Simulation summary

According to the RPA on the volume (on r2SCAN's orbitals), Th2AlC2 (I4/mmm) has a volume by the RPA of 18.65 Å³ per atom.
At the derived from the RPA on a second structure type (on r2SCAN's orbitals) level, zinc-blende BeSe (F-43m) shows an absolute RPA energy difference from the rock-salt form of 607 meV per atom.
According to r2SCAN meta-GGA, ThNd2Si4 (Immm, orthorhombic) has a volume of 22.5 Å³ per atom.
According to r2SCAN meta-GGA, dihafnium nitride (P42/mnm, tetragonal) has a theoretical band gap of 0.00 eV.
According to r2SCAN+rVV10, PrNa2CsSb2O6 (P-3, trigonal) has a shear modulus of 22.5 GPa and a Young's modulus of 55.2 GPa.
At the r2SCAN meta-GGA level, Hg3Eu (P63/mmc, hexagonal) shows a volume of 25.9 Å³ per atom.
At the r2SCAN+rVV10 level, ScLiSe2 (Fd-3m, cubic) shows a shear modulus of 36.5 GPa and a Young's modulus of 89 GPa.
At the r2SCAN meta-GGA level, AgTe5 (Cmcm) shows a volume of 30.0 Å³ per atom.
According to r2SCAN meta-GGA, calcium selenite (P21/c, monoclinic) has a formation energy of -2.04 eV per atom.
According to r2SCAN+U, MoCaF6 (R-3, rhombohedral) has a theoretical least direct gap of 2.02 eV.
According to r2SCAN meta-GGA, Ru7Ta (P-6m2, hexagonal) has a formation energy of -0.10 eV per atom.
At the r2SCAN meta-GGA level, gold(III) phosphate (C2/c, monoclinic) shows a magnetic moment of 0.00 μB per atom.
At the r2SCAN meta-GGA level, Ga6FeSi2 (P-62m, hexagonal) shows a formation energy of 0.17 eV per atom.
At the r2SCAN+rVV10 level, the (130) surface of Ca2HgAs2 (Cmc21) shows an ionization energy of 3.63 eV.
According to r2SCAN meta-GGA, the (21-33) surface of Mn2Fe7 (P-3m1) has a work function of 4.02 eV.
At the r2SCAN+rVV10 level, TlSe-type thallium indium ditelluride shows an energy given off on taking up O2 of 4.57 eV per molecule and a mass that the first step takes up as O2 of 4.2 %.
According to r2SCAN+rVV10, Mg2SrP2 (P-3m1, trigonal) has a magnetic moment of 0.00 μB per atom.
At the r2SCAN meta-GGA level, 2H-copper scandium oxide shows a bulk modulus of 150 GPa.
According to r2SCAN meta-GGA, Ga3IrEu2 (Cm, monoclinic) has a bulk modulus of 55 GPa.
At the G₀W₀@r2SCAN, before the exciton level, LaCd3(CN2)2F5 (Cm) shows a theoretical band gap by G0W0, before the exciton of 4.32 eV.
At the r2SCAN meta-GGA level, Nd2MnGa6 (Fm-3m) (remark: 4f moments left out) shows a magnetic moment of 0.30 μB per atom.
At the r2SCAN meta-GGA level, the orthorhombic CoMnSi (112) surface shows a work function of 4.61 eV.
At the r2SCAN meta-GGA level, the Pt2SmSi2 (100) surface (P4/nmm, tetragonal) shows a work function of 4.24 eV.
At the r2SCAN meta-GGA level, the AuY3 (110) surface (Pnma, orthorhombic) shows a surface energy of 1.10 J/m².